DFT results

1. PdAgGa3 (space group C2/m): r²SCAN intraband plasma frequency 5.30 eV, r.m.s. Fermi speed 8.23 ×10⁵ m/s, product of resistivity and mean free path 15.2 ×10⁻¹⁶ Ω m², minimum plasma energy ħω_p 4.41 eV, Drude plasma energy (maximum over directions) 5.77 eV, resistivity–mean free path product along the best axis 12.6 ×10⁻¹⁶ Ω m²
2. BiSnSe (space group Cm, No. 8): r2SCAN+rVV10 lightness (L*) 80, redness (a*) 1, color parameter b* -2, chroma C* 3
3. SrZnBe2F8 (space group C2/m, No. 12): r²SCAN energy above the convex hull 38 meV atom⁻¹, atomization energy per atom 4.94 eV per atom, D_calc 3.56 g/cm^3
4. WMo2Fe (space group Cmm2, No. 35): r²SCAN mean W Bader volume 16.2 Å^3, mean Mo Bader volume 15.3 Å^3, mean Fe Bader volume 12.5 Å^3
5. Ti6CO3N2 (space group C2/m): r²SCAN mean Ti Bader volume 8.2 Å^3, mean C Bader volume 11.9 Å^3, mean O Bader volume 11.4 Å^3, mean N Bader volume 11.0 Å^3
6. ScAg2Zn10 (space group Fmmm, No. 69): r²SCAN density of states at the Fermi level 0.39 per eV per atom
7. LiBa2B5O10 (space group P2_1/m, No. 11): HSE06 computed band-gap energy 6.7 eV
8. Nb5Pt3O (space group P6_3/mcm, No. 193): r²SCAN unscreened plasma energy of the conduction electrons 2.88 eV, lowest principal unscreened plasma frequency 2.02 eV, energy of the lowest-lying plasmon 15.20 eV, solar absorptance αs (opaque) 40 %, luminous transmittance T_lum for a 10 nm thin film 18 %, energy width ΔE of the hyperbolic window 0.00 eV
9. V6RhGe (space group Pm-3, No. 200): r²SCAN average V Bader charge 0.57 e, average Rh Bader charge -2.02 e, average Ge Bader charge -1.40 e
10. MnAlSi (space group Pnma, No. 62): r²SCAN shortest Mn–Si bond length 2.42 Å, shortest Mn–Al bond length 2.46 Å
11. BaTaO2N (space group P4/mmm): r²SCAN B0 204 GPa
12. orthorhombic cupric telluride: r2SCAN+rVV10 ratio of absorption cross-section to particle volume for a small sphere suspended in water at wavelengths of 400 to 700 nm 19 μm²/μm³, ratio of absorption cross-section to particle volume for a small sphere suspended in water at wavelengths of 700 to 1350 nm 9.0 μm²/μm³
13. La2NTeF (space group I-4m2, No. 119): r²SCAN average La Bader charge 1.93 e, average N Bader charge -1.70 e, average Te Bader charge -1.33 e, average F Bader charge -0.82 e
14. Pd7Pt3 (space group C2/m, No. 12): r²SCAN average volume per atom 15 Å^3/atom
15. VNiIrGa (space group I-4m2): r²SCAN vanadium site moment 0.62 Bohr magnetons, nickel site moment 0.37 Bohr magnetons
16. Ba2CoSbO6 (space group I4/mmm, No. 139): HSE06 computed band-gap energy 2.8 eV
17. K3InV2O8 (space group P-3m1): r²SCAN formation energy per atom -2.4 eV per atom
18. Mn2RuN (space group R3m, No. 160): r²SCAN shortest Mn–N bond length 2.01 Å, shortest Mn–Ru bond length 2.62 Å
19. TlPrIn2I6 (space group R3, No. 146): r2SCAN+rVV10 average Tl Bader charge 0.62 e, average Pr Bader charge 1.90 e, average In Bader charge 0.66 e, average I Bader charge -0.64 e
20. Cs2ZnCrS4 (space group Fddd, No. 70): r2SCAN+rVV10 number of electrons in occupied 3p states per S atom 4.9, S 3p-band center vs. VBM (occupied states) -2.35 eV
21. MnSc3O7 (space group P2_1, No. 4): r2SCAN+U shortest Mn–O bond length 1.84 Å, shortest Sc–O bond length 2.05 Å
22. Cs3Sr2PuO6 (space group C2/m, No. 12): r²SCAN energy above the convex hull 0.0 meV atom⁻¹, atomization energy per atom 4.67 eV per atom, D_calc 6.30 g/cm^3, spin-orbit-corrected formation energy per atom -2.544 eV per atom
23. GaSAt (space group P21/c): r2SCAN+rVV10 energy above the convex hull 21 meV atom⁻¹, D_calc 5.74 g/cm^3, spin-orbit-corrected formation energy per atom -0.548 eV per atom
24. NbBe12 (space group I4/mmm): r²SCAN imaginary part of the interband dielectric function at 3 eV 14, imaginary part of the interband dielectric function at 5 eV 12